1. Pt₃TaSe₆Te₂ in P3m1, neutral Se-site vacancy (site 1 of 6), supercell size: 36 atoms: HSE06+D3(BJ) density of states within about 0.4 eV of the Fermi level 0.202 states/eV per atom
2. ZrSc₂Mg in P4/mmm, Hf-for-Zr substitution, site fraction 1/8: DFT-r2SCAN density of states within about 0.4 eV of the Fermi level 1.004 states/eV per atom
3. GaRuSc in P6̄2m, neutral Ru antisite on the Ga site (next to 3 Ru and 6 Sc), supercell size: 27 atoms: rev-vdW-DF2 density of states within about 0.4 eV of the Fermi level 0.610 states/eV per atom
4. ZnCoSb in F4̄3m, P-for-Sb substitution, site fraction 1/8: rMS-RPBEl density of states within about 0.4 eV of the Fermi level 0.701 states/eV per atom
5. NiIr₃La₂P₄ in P4̄m2, neutral La-site vacancy, supercell size: 40 atoms: optB88-vdW density of states within about 0.4 eV of the Fermi level 0.538 states/eV per atom
6. CaCu2Sb2O4Se2 in P-1, P substituting for Se, 1 in 8: HSE06+D3(BJ) density of states within about 0.4 eV of the Fermi level 0.247 states/eV per atom
7. TaTi₂Ge₆ in C222: DFT-PBEsol density of states within about 0.4 eV of the Fermi level 0.345 states/eV per atom, shear modulus (Hill average) 110.4 GPa, Young's modulus (Hill average) 263.0 GPa, Poisson's ratio (Hill average) 0.191, longitudinal speed of sound in a polycrystal 5.847 km/s, transverse speed of sound in a polycrystal 3.614 km/s
8. Bi₂AuY in P4/mmm, neutral Au antisite on the Bi site, supercell size: 32 atoms: vdW-DF-cx density of states within about 0.4 eV of the Fermi level 0.451 states/eV per atom
9. AgPdZr₄ in P4/mmm, neutral Pd antisite on the Ag site, supercell size: 24 atoms: MS-B86bl density of states within about 0.4 eV of the Fermi level 0.659 states/eV per atom
10. φ-In₂Ag in I4/mcm: AM05 (remark: doubtful: the k-mesh, or the interpolation on it, may be too coarse) density of states within about 0.4 eV of the Fermi level 0.359 states/eV per atom
11. TaNi6Ga in P4/mmm, W substituting for Ta, 1 in 4: mBEEF (remark: doubtful: the average over energy may be far from the value at the Fermi level itself, and can even change the other way) density of states within about 0.4 eV of the Fermi level 0.452 states/eV per atom
12. AlPd₇ in Fm3̄m, neutral Pd-site vacancy (next to 2 Al and 10 Pd), supercell size: 32 atoms: WC density of states within about 0.4 eV of the Fermi level 1.135 states/eV per atom
13. AlPt₄La₂Ge₃ in P4̄m2: DFT-HSE06 density of states within about 0.4 eV of the Fermi level 0.429 states/eV per atom
14. VTi₅C₃ in Cmmm, neutral Ti-site vacancy (site 3 of 4), supercell size: 36 atoms: DFT-HSE06 density of states within about 0.4 eV of the Fermi level 0.471 states/eV per atom
15. Ba3CaCo2Na2N2 in Fmmm: DFT-PBEsol density of states within about 0.4 eV of the Fermi level 0.566 states/eV per atom, shear modulus (Hill average) 25.71 GPa, Young's modulus (Hill average) 65.45 GPa, highest zone-centre vibration of the computed cell 766.6 cm⁻¹, Poisson's ratio (Hill average) 0.273, longitudinal speed of sound in a polycrystal 4.198 km/s
16. YHf2N3 in C2/m, B substituting for N (site 1 of 2), 1 in 15: DFT-PBEsol density of states within about 0.4 eV of the Fermi level 0.222 states/eV per atom
17. WNbSe₃Te in P3m1: r2SCAN+rVV10 density of states within about 0.4 eV of the Fermi level 0.472 states/eV per atom
18. L12 Pd₃Fe in Pm3̄m, Mn-for-Pd substitution, site fraction 1/24: DFT-r2SCAN density of states within about 0.4 eV of the Fermi level 0.712 states/eV per atom, spin polarisation near the Fermi level -52.27 %, net spin moment of the cell 39.25 μB, largest spin moment on one atom 4.156 μB
19. Mo₄VGeSi₂ in I4/mcm: HSEsol density of states within about 0.4 eV of the Fermi level 0.415 states/eV per atom
20. V₂PtTe₆, Cl-for-Te substitution (next to 1 Pt and 2 V) in a sheet, site fraction 1/18: DFT-PBEsol density of states within about 0.4 eV of the Fermi level 0.575 states/eV per atom, spin polarisation near the Fermi level -11.83 %, net spin moment of the cell 4.691 μB, largest spin moment on one atom 1.278 μB
21. ordered PtS₀.₈Se₀.₆Te₀.₆ in P3m1: rVV10 (remark: doubtful: the average over energy may be far from the value at the Fermi level itself, and can even change the other way) density of states within about 0.4 eV of the Fermi level 0.318 states/eV per atom
22. In3Ga3N4As2 in Cm, neutral In vacancy (next to 1 N), 36-atom cell: DFT-PBEsol density of states within about 0.4 eV of the Fermi level 0.121 states/eV per atom
23. AuNi₂Sc in P4/mmm, neutral Au antisite on the Sc site, supercell size: 32 atoms: DFT-PBEsol density of states within about 0.4 eV of the Fermi level 0.330 states/eV per atom
24. NiCoAs in P6̄2m, neutral H interstitial, supercell size: 27 atoms: DFT-PBEsol density of states within about 0.4 eV of the Fermi level 0.687 states/eV per atom